DFT results

* monoclinic gallia, pair made of Li in an interstitial position and N replacing O, charge +1, spin 1/2, on the O site with 3 Ga at a mean 1.87 Å, about C1 symmetry, nucleus: O with 3 Ga at 1.84 to 1.96 Å, 2.69 Å from the atom with the most spin: HSE principal ¹⁷O hyperfine value (smallest in size) -10.9 MHz, principal ¹⁷O hyperfine value (middle in size) -10.9 MHz, principal ¹⁷O hyperfine value (largest in size) -37.4 MHz, core-polarization part of the isotropic ¹⁷O hyperfine coupling 7.14 MHz
* monoclinic ZrO2 [P21/c], Sc on Zr's site next to Ti on Zr's site, charge 0, spin 1/2, about C1 symmetry, nucleus: O with 2 Zr at 2.05 to 2.07 Å and 1 Sc at 2.12 Å, 2.69 Å from the atom with the most spin: HSE (remark: a lower, rearranged state exists) principal ¹⁷O hyperfine value (smallest in size) 0.51 MHz, principal ¹⁷O hyperfine value (middle in size) 0.84 MHz, principal ¹⁷O hyperfine value (largest in size) -26.3 MHz, core-polarization part of the isotropic ¹⁷O hyperfine coupling 7.54 MHz
* alpha-aluminium oxide, pair made of Si replacing Al and La replacing Al, charge 0, spin 1/2, about C1 symmetry, nucleus: O with 1 Si at 1.69 Å and 3 Al at 1.89 to 2.10 Å, 1.69 Å from the atom with the most spin: HSE (remark: this charge is never the stable one) principal ¹⁷O hyperfine value (smallest in size) -45.5 MHz, principal ¹⁷O hyperfine value (middle in size) -45.8 MHz, principal ¹⁷O hyperfine value (largest in size) -61.5 MHz, core-polarization part of the isotropic ¹⁷O hyperfine coupling 2.99 MHz
* monoclinic HfO2 [P21/c], In on Hf's site next to Sn on Hf's site, charge 0, spin 1/2, about C1 symmetry, nucleus: O with 2 Hf at 2.14 to 2.22 Å and 1 In at 2.22 Å, with the most spin: HSE (remark: a lower, rearranged state exists) principal ¹⁷O hyperfine value (smallest in size) 77.0 MHz, principal ¹⁷O hyperfine value (middle in size) 78.2 MHz, principal ¹⁷O hyperfine value (largest in size) -294 MHz, core-polarization part of the isotropic ¹⁷O hyperfine coupling 105 MHz
* B1 magnesia, pair made of F replacing O and B replacing Mg, charge -1, spin 1/2, about Cs symmetry, nucleus: O with 1 B at 1.41 Å and 5 Mg at 2.01 to 2.42 Å, 1.41 Å from the atom with the most spin: HSE principal ¹⁷O hyperfine value (smallest in size) 0.99 MHz, principal ¹⁷O hyperfine value (middle in size) 2.64 MHz, principal ¹⁷O hyperfine value (largest in size) -43.6 MHz, core-polarization part of the isotropic ¹⁷O hyperfine coupling 11.6 MHz
* hafnium zirconate [Pc], pair made of Ti replacing Hf and Mg replacing Hf, polar orthorhombic phase, Hf and Zr in alternate (001) planes, charge -1, spin 1/2, about C1 symmetry, nucleus: O with 2 Hf at 2.02 to 2.21 Å and 1 Zr at 2.16 Å, 2.64 Å from the atom with the most spin: HSE (remark: this charge is never the stable one) principal ¹⁷O hyperfine value (smallest in size) -0.92 MHz, principal ¹⁷O hyperfine value (middle in size) -1.11 MHz, principal ¹⁷O hyperfine value (largest in size) -31.6 MHz, core-polarization part of the isotropic ¹⁷O hyperfine coupling 8.46 MHz
* alpha-quartz GeO2 [P3121], Y on Ge's site next to a vacancy of O, charge 0, spin 1/2, about C1 symmetry, nucleus: O with 2 Ge at 1.77 to 1.78 Å and 1 Y at 2.90 Å, 1.78 Å from the atom with the most spin: HSE (remark: this charge is never the stable one) principal ¹⁷O hyperfine value (smallest in size) -25.1 MHz, principal ¹⁷O hyperfine value (middle in size) -25.9 MHz, principal ¹⁷O hyperfine value (largest in size) -77.2 MHz, core-polarization part of the isotropic ¹⁷O hyperfine coupling 13.6 MHz
* hexagonal La2O3 [P-3m1], Si on La's site next to interstitial O, charge 0, spin 1/2, about C1 symmetry, nucleus: O with 1 O at 2.20 Å and 5 La at 2.49 to 2.84 Å, with the most spin: HSE (remark: this charge is never the stable one) principal ¹⁷O hyperfine value (smallest in size) -0.75 MHz, principal ¹⁷O hyperfine value (middle in size) -0.93 MHz, principal ¹⁷O hyperfine value (largest in size) -257 MHz, core-polarization part of the isotropic ¹⁷O hyperfine coupling 74.9 MHz
* α-quartz silicon dioxide [P3₂21], Ir replacing Si, charge -2, spin 1/2, about C1 symmetry, nucleus: O with 1 Si at 1.58 Å and 1 Ir at 2.03 Å, 2.03 Å from the atom with the most spin: HSE principal ¹⁷O hyperfine value (smallest in size) 2.00 MHz, principal ¹⁷O hyperfine value (middle in size) 2.89 MHz, principal ¹⁷O hyperfine value (largest in size) -8.76 MHz, core-polarization part of the isotropic ¹⁷O hyperfine coupling 2.46 MHz
* anatase titania, pair made of F replacing O and Al replacing Ti, charge +1, spin 1/2, about C1 symmetry, nucleus: O with 3 Ti at 1.91 to 2.00 Å, 2.71 Å from the atom with the most spin: HSE (remark: a lower, rearranged state exists) principal ¹⁷O hyperfine value (smallest in size) -2.06 MHz, principal ¹⁷O hyperfine value (middle in size) -2.21 MHz, principal ¹⁷O hyperfine value (largest in size) -22.8 MHz, core-polarization part of the isotropic ¹⁷O hyperfine coupling 5.74 MHz
* tetragonal strontium titanium oxide, vanadium replacing Ti, charge 0, spin 1/2, about C1 symmetry, nucleus: O with 1 V at 1.75 Å, 1 Ti at 2.19 Å and 2 Sr at 2.70 to 2.73 Å, 1.75 Å from the atom with the most spin: HSE (remark: some of the distortion may be the host's own) principal ¹⁷O hyperfine value (smallest in size) 3.41 MHz, principal ¹⁷O hyperfine value (middle in size) 8.92 MHz, principal ¹⁷O hyperfine value (largest in size) 9.14 MHz, core-polarization part of the isotropic ¹⁷O hyperfine coupling -7.78 MHz